Simulation summary

CCC* + C* formation from the star isomer of C4* on the Si-terminated (111) surface of NiSi2, star-C4: three bare carbon atoms around a fourth | harmonic transition-state theory on r2SCAN+rVV10//rev-vdW-DF2 (remark: the same calculation in rev-vdW-DF2 missed its lab check on barriers; the surface itself rearranges; the barrier may be far too high, as the path may not begin at the reactant's lowest pose) | log10 of the forward rate constant in s⁻¹ (200 °C): 7.4 | log10 of the forward rate constant in s⁻¹ (300 °C): 8.6 | log10 of the forward rate constant in s⁻¹ (400 °C): 9.4 | log10 of the backward rate constant in s⁻¹ (300 °C, per site at unit coverages): 2.7
amorphous mixed oxide of indium, gallium and zinc in the atomic proportions 2:1:1, O atom (bonded to 2 In and 1 Ga; 2.81 Å from the defect) at interstitial H (charge +1; as a hydroxyl; nearest metals Ga at 2.5 Å, In at 2.6 Å, In at 2.6 Å, Zn at 2.8 Å and In at 2.9 Å) | LAK on r2SCAN geometries (remark: such values missed their lab check; a learned potential made the glass; the sign means little, as η is near 1) | quadrupole coupling C_Q of ¹⁷O: 2.99 MHz
dinickel silicide in Pnma, #62, freestanding 0.7-nm-thick (001)-oriented thin film, 12 atomic layers, both faces Ni-terminated and cut 0.64 Å above the next Si layer, 300 K, current along [010], by projection on atomic spheres | DFT (r2SCAN) | share of the ballistic conductance (layer 1 from the top, Ni): 12.6 % | share of the ballistic conductance (layer 2 from the top, Si): 1.9 % | share of the ballistic conductance (layer 3 from the top, Ni): 12.3 % | share of the ballistic conductance (layer 4 from the top, Ni): 10.5 % | share of the ballistic conductance (layer 5 from the top, Si): 1.9 % | share of the ballistic conductance (layer 6 from the top, Ni): 10.8 %
amorphous SiO2 with 4.1 OH per nm², methoxo(methyl)bis(methylcyclopentadienyl)hafnium adsorbed on a full inhibitor layer of (dimethylamino)trimethylsilane (bound by SiMe3(NMe2) + H* → SiC3H9* + C2H7N; 2.8 per nm²), 1.45 nm² cell, gas at 10 Pa | transition-state theory on HSE06-D3(BJ)//r2SCAN+rVV10 (remark: not checked against measurements; one patch of a glass that a learned potential made; the slab has a lower form; with estimated vibrations) | log10 of the equilibrium fractional coverage by the intact molecule, ignoring reactions (250 °C): -8.2
gaseous [AlMe2(OMe)]2 | PBE0-D3(BJ) | Al-C distance (centre to ligand): 1.956 Å | Al-O distance (centre to ligand): 1.853 Å | intrinsic atomic orbital charge on the central Al: 1.23 e | Bader charge on the central Al: 2.41 e | distance between the two central atoms: 2.815 Å
the reaction 3 MoCl5(g) + SiCl4(g) + 19/2 H2(g) → Mo3Si(s) + 19 HCl(g) | RPBE//rev-vdW-DF2 (remark: this method missed its lab check, putting depositions too far uphill) | electronic reaction energy: 2.97 eV | reaction free energy with each gas at 1 bar (200 °C): -0.82 eV | reaction free energy with each gas at 1 bar (300 °C): -1.62 eV | reaction free energy with each gas at 1 bar (400 °C): -2.40 eV
isolated system of one neutral chlorine atom and one neutral tantalum atom, lowest electronic state found, head-on collision, by centre-of-mass energy | scalar-relativistic CCSD(T) (remark: not checked against measurements) | distance of closest approach (at 300 eV): 0.822 Å | distance of closest approach (at 1000 eV): 0.586 Å | distance of closest approach (at 3000 eV): 0.4156 Å
an extra Tl atom in organosilicate glass (SiCOH) with two methyl groups to three Si, mean over cells' lowest sites | PBEsol on r2SCAN geometries (remark: not checked against measurements; the glass is a bond-switching model; charge or spin leaves the guest in some cells; inside a band) | transition level above valence band (+2/+1): -1.44 eV
zircon-type ZrSiO4, Cu_i | hybrid DFT (HSE06) (remark: a lower state may be missing; the carriers may be the host's own; this method missed its lab check on levels) | zero phonon line (electron capture at charge +2): 4.31 eV | relaxation energy (electron capture at charge +2): 1.38 eV | mean phonon energy (electron capture at charge +2): 69 meV | classical barrier to nonradiative capture (electron capture at charge +2): 1.56 eV | emission peak if radiative (electron capture at charge +2): 2.93 eV | emission width at 300 K (electron capture at charge +2): 0.78 eV
isolated system of one neutral neon atom and one neutral gold atom, lowest electronic state found | scalar-relativistic r2SCAN | energy of the next electron configuration found above the lowest (0.25 Å apart): 0.65 eV | energy of the next electron configuration found above the lowest (0.3 Å apart): 0.12 eV | energy of the next electron configuration found above the lowest (0.35 Å apart): 0.66 eV | energy of the next electron configuration found above the lowest (0.4 Å apart): 0.34 eV | energy of the next electron configuration found above the lowest (0.6 Å apart): 0.90 eV | energy of the next electron configuration found above the lowest (0.7 Å apart): 0.87 eV
tungsten monocarbide in P-6m2, #187, Cl randomly substituted for C, 2.9 per 100 lattice sites, or 6% of the C sites | DFT (PBEsol) | density: 15.6 g/cm³ | volume change from the perfect crystal with as many sites (uncertain by 0.5 points or more): 2.1 %
AlHBr on the (110) surface of molybdenum | optB88-vdW//rev-vdW-DF2 (remark: the same calculation in rev-vdW-DF2 missed its lab check; a bond is so stretched that an adsorbate may be little more than its pieces; some starts fell apart, so it may be short-lived) | formation energy (against Al(s) and HBr(g)): -2.94 eV
Hacac on Ir(211), Hacac: acetylacetone (enol) | rev-vdW-DF2 (remark: this method missed its lab check on binding energies) | harmonic free energy of adsorption at 10 Pa (200 °C): -0.82 eV | harmonic free energy of adsorption at 10 Pa (300 °C): -0.52 eV | harmonic free energy of adsorption at 10 Pa (400 °C): -0.22 eV
amorphous indium zinc oxide with an atomic In:Zn ratio of 1:5, Zn atom (bonded to 4 O at 1.84 to 2.11 Å), defect-free, quenched sample 2 | DFT (r2SCAN) (remark: such values missed their lab check; a learned potential made the glass; the sign means little, as η is near 1) | quadrupole coupling C_Q of ⁶⁷Zn: -31.2 MHz | field-gradient asymmetry η: 0.94
dissociative electron attachment to gas-phase P(SH) giving SH⁻ and P | B2GP-PLYP-D3(BJ)//ωB97X-D3(BJ) (remark: not checked against measurements; a ground state's spin is unsure) | thermochemical threshold energy at 0 K: 0.48 eV
Hf0.5Zr0.5O2 + 6.25 at.% La (cation basis), orthorhombic Pbca, antipolar, with 1.56% of O sites empty to balance the dopant charge, clamped to the polar phase's (001) plane at -1% biaxial strain, in its own lowest orientation, one quasi-random Hf15Zr15La2O63 cell | DFT (r2SCAN) (remark: not checked against measurements) | energy relative to the polar Pca21 film: -11.7 meV per formula unit
amorphous mixed oxide of indium, gallium and zinc in the atomic proportions 1:1:2, Zn atom (bonded to 4 O at 1.90 to 2.13 Å), defect-free, quenched sample 5 | LAK on r2SCAN geometries (remark: such values missed their lab check; a learned potential made the glass; the sign means little, as η is near 1) | quadrupole coupling C_Q of ⁶⁷Zn: 27.3 MHz
hydrogen-terminated 4H-SiC(0001) surface with one H bonded to each topmost Si, reaction Si-H* + MoO2Cl2 → Si-Cl* + MoHO2Cl, 0.98 nm² cell | r2SCAN+rVV10 (remark: on the hexagonally stacked one of this polytype's two terraces) | Bader charge of the reacting Si atom at the transition state: 2.74 e | Bader charge of the reacting H atom at the transition state: -0.51 e | Bader charge of the reacting Mo atom at the transition state: 2.40 e | Bader charge of the reacting Cl atom at the transition state: -0.61 e
amorphous phase of InGaZnO4 (3 K/ps quench), Zn atom (bonded to 4 O at 1.91 to 2.02 Å), defect-free, quenched sample 4 | LAK on r2SCAN geometries (remark: such values missed their lab check; a learned potential made the glass) | quadrupole coupling C_Q of ⁶⁷Zn: -18.1 MHz
Co single atom + V_S(top) in free-standing 1H-WS2 monolayer, where it lands from above | r2SCAN+rVV10 (remark: this method missed its lab check) | height above the sheet's mid-plane: 1.76 Å
MgCu2 in Fd-3m, #227 | r2SCAN with spin–orbit coupling (remark: not checked against measurements) | ballistic conductance per area (across the (001) plane): 0.913 ×10¹⁵ S/m² | ballistic conductance per area (across the (110) plane): 0.953 ×10¹⁵ S/m² | ballistic conductance per area (across the (111) plane): 0.896 ×10¹⁵ S/m² | ballistic conductance per area (mean over all planes): 0.930 ×10¹⁵ S/m²
aqueous cleavage of the Ge-Si bond of Ge(OSiH3)3-SiH3 (a cluster model of SiGe under its native oxide) by F⁻, 3 further explicit waters, etchant at 1 mol/L, associative path | r2SCAN-D4/SMD//B3LYP-D4 (remark: this method missed its lab check; the change with temperature is unreliable; B3LYP-D4 and ωB97M-V disagree, so the saddle may be misplaced; ωB97M-V's barriers for Ge and SiGe are far above those from measured etch rates) | log10 of the Eyring rate per bond in s⁻¹ (80 °C, 1 mol/L of etchant): -10.6
single Cu atom on unsupported 1H-phase MoTe2 monolayer with one Mo atom removed | r2SCAN+rVV10 (remark: this method missed its lab check) | binding energy (at its deepest site, against the free atom, positive if bound): 4.69 eV | energy relative to bulk Cu (at its deepest site): -0.56 eV | energy relative to an adatom on the pristine sheet (at its deepest site): -2.94 eV
isolated system of one neutral carbon atom and one neutral thallium atom, lowest electronic state found, relative to the separate atoms | scalar-relativistic MP2 (remark: not checked against measurements) | interaction energy (0.6 Å apart): 446.9 eV | interaction energy (0.7 Å apart): 258.0 eV